Rb₂SrSn₂Se₄ in C2/m, (010) surface plane, 8.4 Å film | GGA-PBEsol | EA: 2.8 eV
Sr₂SnI₆ in C2/m, isolated sheet, 1 layer | LDA | EA: 3.8 eV
Sr₂Zn₃O₅, thin film exposing the (010) face, about 8 Å thick (on the ordered crystal's own axes), with Hg for the outermost Zn | r²SCAN | EA: 3.6 eV
monoclinic HfO₂ in P2₁/c, (100) surface plane, 10.0 Å film | GGA-PBEsol | EA: 3.6 eV; vs measured: HfO2 (phase not stated): electron affinity 2.7 eV
AsSe2, neutral Se vacancy (next to 1 As) in a sheet, 30-atom cell | r²SCAN (remark: doubtful) | EA: 3.9 eV
LiBeN in P2₁/c, (001) surface plane, 9.4 Å film | r²SCAN | EA: 3.1 eV
Li₂TlAsS₄ in I4̄2m, (100) surface plane, 6.6 Å film | r2SCAN+SOC | EA: 3.9 eV
CuSnBiTe₃ in P2₁/m, (010) surface plane, 8.5 Å film | HSE (remark: doubtful: this k-mesh is coarse for a metal) | EA: 3.7 eV
ZnInPS in R3m, (11-20) surface, 16.0 Å film | HISS | EA: 3.6 eV
GaSe₂ in P1̄, isolated sheet, 2 layers | TPSS | EA: 4.0 eV
HfPdSi in P2₁/m, (010) surface plane, 3.9 Å film | HSE12s | EA: 4.3 eV
ordered In₀.₈Ga₀.₂As₀.₈Sb₀.₂ in Imm2, (100) surface plane, 8.6 Å film | HSE | EA: 3.8 eV